Simulation summary

- Bi2Pt2O7 (Fd-3m): HSE06 calculated largest gap near E<sub>F</sub> 2.113 eV, calculated electronic gap between occupied and empty levels 2.113 eV
- magnesium monoxide (MgO): HSEsol calculated largest gap near E<sub>F</sub> 6.485 eV, calculated electronic gap between occupied and empty levels 6.485 eV [measured: band gap = 7.7 eV (rock salt)]
- chalcopyrite copper aluminum selenide (I-42d), Tl-for-Al substitution, 1 in 10: evGW0@PBEsol calculated largest gap near E<sub>F</sub> 1.184 eV, calculated electronic gap between occupied and empty levels 1.184 eV [measured: undoped CuAlSe2 (chalcopyrite, I-42d): band gap = 2.7 eV (direct)]
- NaAgMnTe<sub>2</sub> (P3m1), Bi-for-Te substitution (next to 1 Ag and 3 Mn), 1 in 12: r2SCAN+rVV10 (remark: not the ground state) calculated largest gap near E<sub>F</sub> 0.748 eV, calculated electronic gap between occupied and empty levels 0.000 eV